Computed values

PBE run on AgCuS (Cmcm), -1.2% biaxial strain in the (010) plane (remark: without LO-TO splitting) finished: highest optical phonon frequency at Γ = 303 cm-1